- bixbyite In2O3 (Ia-3, cubic), Zn_In center, charge +1, spin 1, on the In site with 6 O at a mean 2.19 Å, about C2 symmetry, nucleus: In with 6 O at 2.12 to 2.27 Å, 2.27 Å from the atom with the most spin, mean of 2 alike: DFT-HSE06 (remark: a lower, rearranged state exists; the isotropic part lacks core polarization) smallest-magnitude principal component of the indium-115 hyperfine interaction -24.9 MHz, A(¹¹⁵In) principal value (second largest in magnitude) -25.9 MHz, principal ¹¹⁵In hyperfine coupling constant of largest magnitude -28.6 MHz